Computed values

Task: estimate the HSE06 result for a defect pair of B incorporated on the Al sublattice and Y incorporated on the Al sublattice in w-aluminium nitride (charge +1, spin 1/2, about Cs symmetry, nucleus: Al with 4 N at 1.87 to 1.89 Å, 4.61 Å from the atom with the most spin, mean of 2 alike) (remark: the isotropic part lacks core polarization).
Answer: smallest-magnitude principal value of the ²⁷Al hyperfine tensor 2.12 MHz, principal ²⁷Al hyperfine coupling of second-largest magnitude 2.15 MHz and aluminum-27 A-tensor principal value with the largest magnitude 5.64 MHz